* WS2 [No. 194], point defect Bi_S, substituted fraction x = 1/16: r2SCAN+D3(BJ) (remark: doubtful: it includes the strain energy of another functional's geometry) energy of substitution 3.19 eV
* GaAl2N3 [No. 156], point defect Si_Ga, substituted fraction x = 1/4: PET-OMat-S (machine-learned potential) energy of substitution -0.71 eV
* TiPtSe4 [No. 164], point defect Sb_Ti, substituted fraction x = 1/4: rev-vdW-DF2 (remark: doubtful: it includes the strain energy of another functional's geometry) energy of substitution 2.90 eV
* MoAlB MAB phase, point defect N_B, substituted fraction x = 1/10: DFT (PBEsol) energy of substitution 2.96 eV
* PtIn2 [No. 225], point defect Pd_Pt, substituted fraction x = 1/8: DFT (PBE) (remark: doubtful: it includes the strain energy of another functional's geometry) energy of substitution 0.25 eV
* ScInAl2S6 [No. 146], point defect Hg_Al (site 1 of 2), substituted fraction x = 1/8: PET-OMat-S (machine-learned potential) energy of substitution 3.09 eV
* In2NAs [No. 160], point defect Sn_In (3-fold site), substituted fraction x = 1/14: MACE-MPA-0 (machine-learned potential) energy of substitution 0.58 eV
* HfPtSe4 [No. 164], point defect P_Se (next to 3 Pt), substituted fraction x = 1/16: PET-OMAD-S (machine-learned potential) (remark: doubtful: it includes the strain energy of another functional's geometry) energy of substitution 0.63 eV
* RuPt [No. 123], point defect Ag_Ru, -1.6% (001) epitaxial strain, dopant fraction 1/16: PET-OMat-S (machine-learned potential) energy of substitution 0.32 eV
* GaP, point defect Ge_P, substituted fraction x = 1/16: DFT (PBEsol) energy of substitution 1.54 eV
* TaRuCo2 [No. 123], point defect Pd_Ru, substituted fraction x = 1/8: DFT (PBEsol) energy of substitution -0.29 eV
* NbSnS4 [P-3m1], Ga substituting for Sn, 1 in 4: PBE+D3(BJ) energy of substitution 0.09 eV
* KNbF6 [P42/mcm], Mo substituting for Nb, 1 in 4: DFT (PBEsol) (remark: doubtful: it includes the strain energy of another functional's geometry) energy of substitution 4.18 eV
* GaNO4 [No. 82], point defect Sn_Ga, substituted fraction x = 1/4: DFT (PBEsol) energy of substitution 2.17 eV
* ScGe2SbTe5 [No. 156], point defect Sn_Sb, substituted fraction x = 1/4: rev-vdW-DF2 (remark: doubtful) energy of substitution -0.31 eV
* SbNbS4 [No. 187], point defect Sn_Nb, substituted fraction x = 1/4: vdW-DF-cx (remark: doubtful: it includes the strain energy of another functional's geometry) energy of substitution 3.48 eV